oxygen vacancy (V_O) close to the interface between amorphous Al₂O₃ and amorphous SiO₂, a-Al₂O₃ side, 1.2 Å from interface 2, site with 2 Al nearest neighbors by TASK (remark: one site in one model; a metastable level in HSE06; includes a wider rearrangement of the stack; not converged with the cell's size; a lower structure may be missing; the same calculation in HSE06 missed its lab check) => thermodynamic transition level ε(+2/+1) relative to the valence band maximum of amorphous Al₂O₃ 2.30 eV